GaN (gallium nitride) (P6$_3$mc, hexagonal), Ga-site Y at a c-type TSD, pure screw, b = [0001] along its own line, minimum-energy core found, single defect in a cell 10.4 Å long along the line by r2SCAN → nearest-neighbour distance of Y in the bulk, charge state 0 2.18 angstrom, Lowdin charge of Y, bulk defect in charge state 0 1.07 e, relaxation volume in the bulk, charge state 0 11.4 Å3
gaseous SnCl(NMe2), name: chloro(dimethylamido)tin by binary-encounter-Bethe (BEB) theory on G0W0 levels//ωB97X-D3(BJ) (remark: this method missed its lab check) → maximum total electron ionization cross section σ$_{max}$ 16.5 Å²
alpha-Al2O3 (R-3c), Hg on Al's site, charge +2, spin 1/2, about C1 symmetry, nucleus: Al with 6 O at 1.84 to 1.99 Å, 1.87 Å from the atom with the most spin by r²SCAN on HSE06 geometries → ²⁷Al C$_Q$ -1.68 MHz, net spin within the atom's Voronoi cell -0.002 electrons
CHCCHCHCCH* → CHCCHCHCC* + H* on Rh(100) by rev-vdW-DF2 → C–H distance in the transition state, breaking bond 1.56 angstrom, magnitude of the imaginary frequency at the transition state in the rigid-slab approximation 822 cm^-1, net atomic Bader charges summed over the adsorbate in the transition state -0.81 e, ZPVE correction to the forward barrier height -0.14 eV
amorphous In2O3, O atom (bonded to 3 In; to 4 In without the defect; 1.62 Å from the defect) at interstitial H (charge -1; as a hydroxyl; nearest metals In at 2.6 Å, In at 2.7 Å, In at 2.7 Å, In at 2.8 Å and In at 2.9 Å) by r2SCAN (remark: not checked against measurements; a learned potential made the glass; it may ionize in a larger cell; metals trap two of the electrons, and in HSE06 such forms are almost never as stable as charge +1; includes a lasting rearrangement of the glass; without the cell's charged background, about 0.2 eV higher per unit of positive charge; with the core hole its sign may differ) → initial-state ΔBE(O 1s) vs. the O mean in the defect-free film 0.18 eV, O 1s binding energy shift in the initial-state approximation, relative to the same atom without the defect -0.11 eV
unmodified TiN (100) surface, ordered monolayer of the amine C10H6F17N (R-NH2 → RNH2*, R = 1H,1H,2H,2H-perfluorodecyl), grafting density 2.8 molecules/nm², 1 per simulation cell by rev-vdW-DF2 (remark: this kind of calculation missed its lab check; such tilts were far too large) → chain tilt θ$_t$ away from the perpendicular to the surface 46 degrees
Si dangling bond back-bonded to two Si and one O near the Al$_2$O$_3$/Si(001) interface, 0.6 Å into the Si from interface 2, the lower (001) face of Si against Al2O3, total charge 0, reaction: Si• + HF → Si-F + H by HISS (remark: one path at one site in one model; the released atom ends up bonded, not free; an end point may not be fully relaxed; the path dips below its start; not checked against measurements) → total-energy change from initial to final state -0.73 eV
(101)-oriented alpha-cristobalite SiO$_2$ with a silanol number of 4.9 OH/nm2 (all single silanols), reaction O-H* + SiMe4 → O-SiMe3* + CH4 (first ligand exchange), calculated in a cell of 1.63 square nanometers by HSE06-D3(BJ)//r²SCAN+rVV10 with a ωB97M-V cluster correction (remark: not checked against measurements) → energy of adsorption of the unreacted species (exothermic taken as negative) -0.47 eV, reaction energy from separated reactants to separated products -1.67 eV, energy of reaction with all products still adsorbed, relative to the isolated reactants -1.86 eV, desorption energy of the gas-phase product 0.19 eV
amorphous In-Ga-Zn-O (In:Ga:Zn = 2:3:1), O atom (bonded to 1 In and 2 Ga; 2.96 Å from the defect) at interstitial H (charge -1; as a hydroxyl; nearest metals Ga at 2.4 Å, Ga at 2.8 Å, Zn at 2.8 Å, In at 2.9 Å and In at 3.1 Å) by r2SCAN (remark: such values missed their lab check; a learned potential made the glass; it may ionize in a larger cell; metals trap two of the electrons, and in HSE06 such forms are almost never as stable as charge +1; includes a lasting rearrangement of the glass) → ¹⁷O C_Q 5.99 MHz, η$_Q$ 0.21
(111) surface of copper, initially bare, with 6.1 iodine atoms added per square nanometer, recoil ejection of I from the surface, outermost I atom with 3 I-Cu bonds to the surface, 3.1 eV recoil along the outward surface normal, 0.66 nm² cell, 0 K, single trajectory by r²SCAN molecular dynamics (remark: may be off, as the trajectory didn't conserve energy well) → rise in potential energy 24.77 fs into the simulation 0.47 eV, rise in potential energy 53.92 fs into the simulation 1.15 eV, rise in potential energy 88.52 fs into the simulation 1.75 eV, rise in potential energy 124.4 fs into the simulation 2.14 eV, rise in potential energy 178.2 fs into the simulation 2.42 eV, rise in potential energy 237.99 fs into the simulation 2.50 eV
bilayer with SnSe$_2$ below and SnSSe above, AbC BaC stacking, SnSSe layered Se-Sn-S from the bottom, stacking listed bottom to top, anions in uppercase, layers strained to a common in-plane lattice constant by r²SCAN+rVV10 (remark: not checked against measurements) → top of the valence band at 0.24 of the distance from Γ to M referred to the vacuum level above -6.535 eV, proportion of the valence-band-edge state localised in layer 1 from the bottom 96 %, proportion of the valence-band-edge state localised in layer 2 from the bottom 4 %, CBM energy at the M point referenced to the top-surface vacuum level -5.591 eV, layer 1 character of the conduction-band minimum (bottom layer = 1) 66 %, layer 2 character of the conduction-band minimum (bottom layer = 1) 34 %
reaction cyclo[CH$_2$CH$_2$CH$_2$CH$_2$CH]* → cyclo[CH$_2$CH$_2$CH$_2$CHCH]* + H* on Mo/Si-terminated tetragonal MoSi$_2$(110) by RPBE//rev-vdW-DF2 (remark: not checked against measurements) → energy change of the surface reaction, each species adsorbed on its own 0.33 eV
hydroxylated (-111) face of monoclinic-phase HfO$_2$ bearing 2.3 terminal and 2.3 bridging OH groups per square nanometer, O atom (in C10H14IrO4; bonded to C and Ir; one of 3 alike) of the adsorbed product of the step O-H* + Ir(acac)3 → O-Ir(acac)2* + Hacac, θ = 0.76 nm⁻² by r²SCAN+rVV10 (remark: the product may have lower forms) → O-C bond distance 1.28 angstrom, O-Ir bond distance 1.99 angstrom, height above the topmost non-hydrogen atom of the adsorbate-free surface 1.9 angstrom
aqueous [Hf(C4H2O4)(OH)2(H2O)5], dodecahedral, singlet, ligand bound by 1 carboxyl O; ligand, in any protonation state: maleate by B3LYP-D4/C-PCM with no outer waters → maximum harmonic vibrational wavenumber 3831 cm^-1
monoclinic zirconium dioxide (P2$_1$/c, monoclinic), defect pair of Nb on the Zr site and Hf on the Zr site, charge -1, spin 1, about C1 symmetry, nucleus: Zr with 7 O at 2.07 to 2.26 Å, 3.43 Å from the atom with the most spin by HSE06 (remark: hardly checked against measurements for such a metal; the isotropic part lacks core polarization) → ⁹¹Zr anisotropic hyperfine coupling constant b (A∥ = a + 2b) 0.21 MHz
single germanium vacancy near the boundary between SiO$_2$ and (001) Si$_{0.5}$Ge$_{0.5}$ pseudomorphically strained to silicon, 3.3 Å from interface 2 on the Si$_{0.5}$Ge$_{0.5}$ side, at a site with 2 Ge and 2 Si nearest neighbours by HISS (remark: one site in one model; one charge is only metastable; a nearby site is lower; a lower state of another sort isn't counted; includes a wider rearrangement of the stack; its rebonding leaves an atom further out short of a bond; not converged with the cell's size; the same calculation in HSE06 missed its lab check) → energy of the -1/-2 transition level relative to the valence-band edge of Si$_{0.5}$Ge$_{0.5}$ 1.56 eV
4H-silicon carbide (P6$_3$mc, hexagonal), defect pair of interstitial C and Sc on the Si site, 4H polytype, charge 0, spin 1/2, on the quasi-cubic site of Si, about Cs symmetry, nucleus: C with 1 C at 1.29 Å, 2 Si at 1.86 Å and 1 Sc at 2.34 Å, with the most spin by r²SCAN on HSE06 geometries → net spin within the atom's Voronoi cell 0.332 electrons
bare Ir(111) surface, ordered monolayer of the thiol C2H6S (R-SH → RS* + ½ H2, R = ethyl), grafting density 5.24 molecules/nm², 1 per simulation cell by BEEF-vdW on rev-vdW-DF2 geometries (remark: not checked against measurements) → bare-substrate work function 5.72 eV
Si-doped cubic BN (F-43m) with 3.12% of the B sites substituted (2.7×10²¹ cm⁻³), periodic neutral impurities, r2SCAN lattice of the undoped host, spin-orbit coupling neglected by r2SCAN (remark: not checked against measurements) → zone-folding-corrected Fermi velocity ratio v$_F$(doped)/v$_F$(undoped band) 0.99, Fermi-surface spectral weight of the unfolded band 94 %, projection of the band onto Si atoms at the Fermi surface 10 %, host band weight on the substitution site before doping (at the Fermi surface) 1.9 %
Si(111), with one OH on each top Si atom, ordered monolayer of the silanetriol C8H20O3Si (O-H* + R-Si(OH)3 → O-Si(OH)2R* + H2O, R = octyl), 3.13 molecules per nm², 2 per cell by rev-vdW-DF2 (remark: not checked against measurements; the silanes aren't cross-linked) → average reaction energy per adsorbate (uncoated surface and gas as reference, negative = favourable) -1.64 eV, area-normalized reaction energy with respect to the uncoated substrate and the vapor (negative values favorable) -5.1 eV/nm²
O-substituted NbN(100) (7.7 N per nm² replaced, starting from the bare surface), reaction N(surface) + 1/2 O2(g) → O(surface) + 1/2 N2(g), simulation cell with a 0.78 nm² cross-section parallel to the surface by rev-vdW-DF2//r²SCAN+rVV10 (remark: not checked against measurements; a rebuilt layer, which a real surface needn't reach) → coverage-averaged reaction energy, 0 → this coverage -1.86 eV
clean AlN(10-10) slab, surface Al atom (bonded to 3 N, and to N of the adsorbate; level with the adsorbate-free surface's top heavy atom; one of 2 alike) beside the adsorbed product of the step N2H4 → NHNH2* + H* (N2H4 dissociates at a bond to H), θ = 1.08 nm⁻² by r²SCAN on r²SCAN+rVV10 geometries (remark: the product may have lower forms) → Q$_{Bader}$ of Al (ground state) 2.40 e, atoms-in-molecules (AIM) charge on Al with the core vacancy present and its charge counted 2.67 e, CLS_max − CLS_min for Al 2p3/2 over like atoms (initial state) 0.18 eV
Zr at the Σ13 (31-40)[0001] symmetric tilt grain boundary in hcp Ru, areal solute density 1/0.83 nm⁻² by RPBE (remark: only its sign in r2SCAN was checked against measurements; the host has moments that may be an artifact) → Rice-Wang embrittlement energy per solute atom, signed negative for embrittlers and positive for cohesion enhancers, solute not redistributed after cleavage 0.20 eV
amorphous In-Ga-Zn-O (In:Ga:Zn = 3:1:1), O atom (neighbours Zn at 2.12 Å (which has 5 O), In at 2.12 Å (6 O), In at 2.13 Å (6 O), Zn at 2.14 Å (6 O)), quenched structure 8, no defects, broadening of 1 eV, energy axis shifted so the ZnO peak matches experiment by r²SCAN with half a core hole (remark: not checked against measurements; a learned potential made the glass) → cross section at the 1st of 2 maxima in the O K-edge NEXAFS spectrum 0.87 Mb, cross section at the 2nd of 2 maxima in the O K-edge NEXAFS 1.44 Mb
zincblende zinc sulphide, Ti on the Zn site, total magnetic moment 1 μB for q = +1 and 2 μB for q = 0 by r2SCAN (remark: this method missed its lab check) → donor level (+/0) above E$_v$ 1.51 eV, donor level (+/0) below E$_c$ 1.20 eV
HfZrO4 (Pc), Ta on Hf's site, net spin 1 μB at charge 0 and 2 μB at charge -1 by HISS (remark: the host also self-traps holes; such values missed their lab check) → PL band width W(0 K) for hole capture by the -1 state 0.58 eV
4H-SiC (P63mc) with Mn on 1.56% of the Si sites (7.6×10²⁰ cm⁻³), periodic array of neutral dopants, site beside 4 C (quasi-cubic), at the undoped r2SCAN lattice, site symmetry 3m, no spin-orbit coupling by LAK on r²SCAN geometries (remark: not checked against measurements; another form is close in energy, and other methods may prefer it) → theoretical mean energy of the second-lowest majority-spin in-gap impurity band relative to the VBM 1.67 eV, theoretical bottom of the second-lowest majority-spin impurity band in the gap above the valence band edge 1.59 eV, theoretical E$_{top}$ of the second-lowest majority-spin gap impurity band, referenced to E$_V$ 1.75 eV, filled fraction of the second-lowest in-gap impurity band (majority spin) 0.0 %, Mn projection of the second majority-spin impurity band up from the bottom of the gap 54 %, contribution from atoms neighbouring the Mn impurity to the second-lowest-lying majority-spin defect band in the gap 23 %
reaction MoCp(CO)2(NO)* → MoCp(CO)(NO)* + CO* on Mo(110) precovered with 9.1 CO per nm², 1.75 nm² of surface per periodic cell by rev-vdW-DF2 (remark: the barrier may be too high, as the path starts above the reactants' lowest state) → Mo–O distance in the transition state, breaking bond 2.94 angstrom, magnitude of the imaginary frequency at the transition state in the rigid-slab approximation 133 cm^-1, net atomic Bader charges summed over the adsorbate in the transition state -2.22 e, ZPVE correction to the forward barrier height -0.05 eV
clean hexagonal La$_2$O$_3$(0001), C atom (bonded to H and 2 C, and to La of the surface) of intact adsorbed hexafluoroacetylacetone (enol), θ = 0.83 nm⁻² by PBEsol ΔSCF on r²SCAN+rVV10 geometries (remark: its lab check passed, but had no case like this; a little less sure, as it converged slowly) → C 1s binding energy (referenced to the vacuum level of the adsorbate-free surface, calibrated to one measured line) 289.00 eV
perovskite BaTiO$_3$ with 1 Zn and 2 Ta both substituting for Ti per 8 formula units, energetically preferred among the configurations studied, no residual stress, space group No. 8 (Cm), a ≤ b ≤ c (pseudocubic), monodomain at 0 K with strain held fixed by PBEsol (remark: the same calculation in r2SCAN+rVV10 missed its lab check; the cell is polar, so this may be a frozen ferroelectric's response) → dielectric constant along a between fields of ±1 MV/cm 72.2, change in a-axis polarization from 0 to 1 MV/cm for the field polarity with the smaller response 5.78 μC cm⁻², stored energy density ∫E dP from 0 to 1 MV/cm along a, in the stiffer sense 2.75 J/cm³, induced polarization along the a axis at 1 MV/cm for the softer field polarity 6.83 μC cm⁻², energy stored per unit volume at 1 MV/cm along a, in the more easily polarised sense 3.36 J/cm³
amorphous In-Ga-Zn-O (In:Ga:Zn = 1:3:6), O atom (bonded to 2 Ga and 1 Zn; 2.41 Å from the defect) at interstitial H (charge -1; as H on metal; nearest metals Zn at 1.7 Å, Ga at 1.9 Å, Zn at 2.1 Å, Ga at 2.4 Å and Zn at 2.9 Å) by HSE06 on r²SCAN geometries (remark: such values missed their lab check; a learned potential made the glass; usually not the lowest form at this charge) → ¹⁷O C_Q 5.54 MHz
single zinc adatom at an A-type step, with its square microfacet, on Al(111) by PBEsol (remark: the same calculation in r2SCAN+rVV10 missed its lab check on metal adatoms) → adsorption energy of the adatom attached to the step from the lower terrace, free-atom reference (negative = bound) -1.607 eV